According to r2SCAN+rVV10, the reaction O-H* + SiMe2Cl2 → O-SiMe2Cl* + HCl (SiMe2Cl2 = dichlorodimethylsilane) on methyl-functionalized amorphous SiO2 (model of SiOCH) with 2.8 Si-CH3/nm² and 1.4 OH/nm² (1.45 nm² periodic slab model) (remark: one patch of a glass that a learned potential made; the slab may have a lower form) has a d_TS(H–Cl) of the bond formed in the reaction of 2.16 Å, a d_TS(Si–O) of the bond formed in the reaction of 2.03 Å, an O–H separation at the saddle point for the bond that breaks of 0.98 Å, a Si–Cl separation at the saddle point for the bond that breaks of 2.24 Å, a lower limit of the transition-state imaginary frequency of 69 cm⁻¹ and a zero-point energy of the transition state less that of the separated reactants of 0.03 eV. According to r2SCAN+rVV10, the reaction O-H* + MoO2Cl2 → O-MoO2Cl* + HCl on a-Ta2O5 with an OH site density of 4.7 sites/nm² (1.27 nm² periodic slab model) (remark: one patch of a glass that a learned potential made; other bonds change too; the slab has a lower form) has a d_TS(H–Cl) of the bond formed in the reaction of 1.46 Å, a d_TS(Mo–O) of the bond formed in the reaction of 1.83 Å, an O–H separation at the saddle point for the bond that breaks of 1.34 Å, a Mo–Cl separation at the saddle point for the bond that breaks of 3.61 Å and a lower limit of the transition-state imaginary frequency of 232 cm⁻¹. At the r2SCAN+rVV10 level, the reaction Ge-H* + SiCl4 → Ge-SiCl3* + HCl (ligand exchange on a hydrogen-ended surface) on Ge(100)-2×1 with both atoms of every dimer capped by a single H (1.28 nm² simulation cell) shows a d(H–Cl) at the TS (bond formed) of 1.92 Å, a d(Si–Ge) at the TS (bond formed) of 2.85 Å, a R(Ge-H) in the transition-state geometry, bond broken of 1.92 Å, a R(Si-Cl) in the transition-state geometry, bond broken of 3.06 Å and a lower bound on the TS imaginary frequency of 550 cm⁻¹. At the r2SCAN+rVV10 level, the reaction O-H* + TiCl4 → O-TiCl3* + HCl on disordered RuO2 layer on Ru(0001), with 3.8 OH per nm² (a model of ruthenium's native oxide) (1.57 nm² periodic slab model) (remark: one patch of a glass that a learned potential made; other bonds change too) shows a d_TS(H–Cl) of the bond formed in the reaction of 1.35 Å, a d_TS(Ti–O) of the bond formed in the reaction of 1.81 Å, an O–H separation at the saddle point for the bond that breaks of 1.62 Å, a Ti–Cl separation at the saddle point for the bond that breaks of 2.72 Å, a lower limit of the transition-state imaginary frequency of 130 cm⁻¹ and a zero-point energy of the transition state less that of the separated reactants of -0.10 eV.